DFT results

compound, system, method, remark, result
β-Si₃N₄(0001) surface with 6.0 NH₂/nm² and 6.0 NH/nm², "reaction N-Zr(NEtMe)3* + NH3 → N-Zr(NH2)(NEtMe)2* + HNEtMe (co-reactant's ligand exchange; following N-H* + Zr(NEtMe)4 → N-Zr(NEtMe)3* + HNEtMe; the grafted Zr is bonded to one NH and one NH2 of the surface), surface supercell of 1.50 nm²", transition-state theory on rev-vdW-DF2//r2SCAN+rVV10, r2SCAN+rVV10 missed its lab check on barriers, log10 of the rate coefficient in s⁻¹ for crossing the barrier out of the adsorbed state at 300 °C 6.4; log10 of the rate coefficient in s⁻¹ for crossing the barrier out of the adsorbed state at 400 °C 7.4
a-SiO₂ surface with an areal OH density of 4.1 × 10¹⁴ cm⁻², "reaction O-H* + O-SnMe(NMe2)2* → (O)2SnMe(NMe2)* + HNMe2 (later ligand exchange; following O-H* + SnMe(NMe2)3 → O-SnMe(NMe2)2* + HNMe2; the grafted Sn is bonded to one O of the surface), simulation cell of area 1.45 nm²", transition-state theory on rev-vdW-DF2//r2SCAN+rVV10, r2SCAN+rVV10 missed its lab check on barriers; a higher saddle may lie on the way; one patch of a glass that a learned potential made; the products lie above the transition state, log₁₀[k(100 °C)/s⁻¹] for the barrier-crossing step 7.2; log₁₀[k(200 °C)/s⁻¹] for the barrier-crossing step 8.2; log₁₀[k(300 °C)/s⁻¹] for the barrier-crossing step 8.9; log₁₀[k(400 °C)/s⁻¹] for the barrier-crossing step 9.3
otherwise clean Ge(001)-2×1, "reaction CH3* → CH2* + H* (decomposition of an adsorbed fragment; the group's H moves to a surface Ge atom that is bonded to its site, and its C atom bonds to a surface Ge atom that is bonded to its site) at neighbouring atoms of two dimers in one row (Ge-CH3 and Ge-H), 2.56 nm² cell", transition-state theory on r2SCAN+rVV10, this method missed its lab check on barriers, lg(k/s⁻¹) at 300 °C -2.8; lg(k/s⁻¹) at 400 °C -0.6; lg(k/s⁻¹) at 500 °C 1.1